1. pristine (111) facet of Al, ordered monolayer of the thiol C6HF5S (R-SH → RS* + ½ H2, R = pentafluorophenyl), 4.15 molecules per nm², 2 per cell: optB88-vdW on rev-vdW-DF2 geometries (remark: this kind of calculation missed its lab check; such changes were mostly too negative; noisy by about 0.05 eV; a thicker slab binds a little more weakly) change in work function on coating 1.17 eV
2. clean (10-10) facet of AlN, ordered monolayer of the carboxylic acid C7H5F9O2 (R-COOH → RCOO* + H*, R = 1H,1H,2H,2H-perfluorohexyl, H* on a surface anion), 2.59 molecules per nm², 2 per cell: optB88-vdW on rev-vdW-DF2 geometries (remark: this kind of calculation missed its lab check; such changes were mostly too negative) change in work function on coating (the step in the vacuum level, with no band bending) -0.12 eV
3. clean (110) facet of NiAl, ordered monolayer of the sulfonic acid C6H6O3S (R-SO3H → RSO3* + ½ H2, R = phenyl), 3.46 molecules per nm², 2 per cell: optB88-vdW on rev-vdW-DF2 geometries (remark: this kind of calculation missed its lab check; such changes were mostly too negative; noisy by about 0.05 eV) change in work function on coating -1.25 eV
4. 4H-SiC(0001), with one OH on each top Si atom, ordered monolayer of the aminosilane C15H33NSi (O-H* + R-SiMe2(NMe2) → O-SiMe2R* + HNMe2, R = undec-10-enyl), 3.05 molecules per nm², 1 per cell: rev-vdW-DF2 (remark: this kind of calculation missed its lab check; on the hexagonally stacked one of this polytype's two terraces; such changes were mostly too negative; the uncoated slab has two close forms, which differ in work function; the reference surface relaxed to a lower form) change in work function on coating (the step in the vacuum level, with no band bending) 0.00 eV